Computed values

At the DFT-r2SCAN level, the (100) surface plane of orthorhombic ZrIrSi in Pnma (9.8 Å slab) shows a work function of 4.83 eV.
According to DFT-PBEsol, the (100) surface plane of β-TiCu₄ (8.9 Å slab) has a work function of 4.39 eV.
At the AM05 level, the (100) surface plane of tetragonal MnNbO₄ in I4̄m2 (7.8 Å slab) shows a work function of 5.21 eV.
According to r²SCAN+rVV10, the (101) surface plane of tetragonal LaYAu₄ in P4/mmm (10.4 Å slab) has a work function of 4.34 eV.